Calculated properties

According to r2SCAN+rVV10, the reaction [C2H5S]* + HfCp(NMe2)3 → NMe2* + [C2H5S]Hf(C5H5)(NMe2)2 (HfCp(NMe2)3 = (cyclopentadienyl)tris(dimethylamido)hafnium) at a full inhibitor layer of diethyl sulfide (bound by Et2S → C2H5S* + C2H5*; 2.5 per nm²) on bare Ru(0001) (1.57 nm² cell) has a length of the reacting Hf–S bond in the transition-state structure of 2.85 Å, a length of the reacting Hf–N bond in the transition-state structure of 3.30 Å, a length of the reacting N–Ru bond in the transition-state structure of 2.04 Å and a length of the reacting S–Ru bond in the transition-state structure of 3.42 Å.
According to r2SCAN+rVV10, the reaction [C6H5S]* + HfCl4 → Cl* + [C6H5S]HfCl3 at a full inhibitor layer of benzenethiol (bound by PhSH + NH2* → C6H5S* + NH3; 3.4 per nm²) on a-Si₃N₄ with an areal density of 4.3 per nm² for NH₂ and 4.3 per nm² for NH (1.16 nm² cell) (remark: one patch of a glass that a learned potential made; the slab has a lower form) has a length of the reacting Hf–S bond in the transition-state structure of 2.58 Å, a length of the reacting Cl–Si bond in the transition-state structure of 2.56 Å, a length of the reacting Hf–Cl bond in the transition-state structure of 2.57 Å and a length of the reacting S–Si bond in the transition-state structure of 2.92 Å.
At the r2SCAN+rVV10 level, the reaction [C6H5S]* + HfCl4 → Cl* + [C6H5S]HfCl3 at a full inhibitor layer of benzenethiol (bound by PhSH + OH* → C6H5S* + H2O; 4.2 per nm²) on amorphous HfO₂ with 6.7×10¹⁴ OH/cm² (1.19 nm² cell) (remark: one patch of a glass that a learned potential made; other bonds change too) shows a shorter of the two Hf-S distances involved in the reaction at the transition state of 2.48 Å, a d_long(Hf-S) of the reacting pairs at the TS of 3.41 Å, a shorter of the two Cl-Hf distances involved in the reaction at the transition state of 2.57 Å and a d_long(Cl-Hf) of the reacting pairs at the TS of 2.75 Å.